1. bare Cu(111), C atom (bonded to 3 H and C; one of 3 alike) of intact adsorbed tBuOH, coverage 1.14 per nm²: r2SCAN on r2SCAN+rVV10 geometries (remark: the hole is probably overscreened in this small cell) q_Bader(C) with the core hole (hole charge included) -1.10 e, change in adsorbate Bader electron population from the ground state to the core-hole state (overestimates electron transfer) 0.32
2. amorphous SiO2 with 4.1 F per nm², etch step (*O)SiF3 + *Si-F → *O-*Si + SiF4(g) (SiF4 leaving, with a neighbour's F; once the site has reacted with 2 HF), at the Si that starts bonded to F at 1.56, F at 1.57, F at 1.57 and O at 1.60 Å, whose 1.60 Å bond breaks, 1.45 nm² cell: RPBE//r2SCAN+rVV10 (remark: r2SCAN+rVV10 missed its lab check on desorption; one patch of a glass that a learned potential made; one site of one small amorphous model; the surface is metastable, as it has a lower form) reaction energy for infinitely separated products 1.68 eV, energy required to desorb the volatile reaction product -0.30 eV
3. substitutional N on an O site near the amorphous HfO₂/amorphous In₃GaZn₂O₈ interface, layer: amorphous In₃GaZn₂O₈, distance from interface 1: 0.5 Å, bonded atoms: 1 Ga + 1 Hf + 1 Zn: DFT-r2SCAN (remark: one site in one model; a metastable level in HSE06; the glass itself may hold the carrier; includes a wider rearrangement of the stack; not converged with the cell's size; its depth differs with its charge; the same calculation in HSE06 missed its lab check) Et − Ev (+5/+4), a-In₃GaZn₂O₈ 1.06 eV, Et − Ev (+4/+3), a-In₃GaZn₂O₈ 0.45 eV
4. adsorbate-free Cu₂O(111), reaction Cu* + Ga(CH3)3(g) → [1 Ga in Cu's place, with 2 CH3 adsorbed]* + Cu(CH3)(g) at a top Cu atom (originally bonded to 1 O), 1.24 nm² slab cell: RPBE//r2SCAN+rVV10 (remark: not checked against measurements) conversion energy ΔE_conv 0.69 eV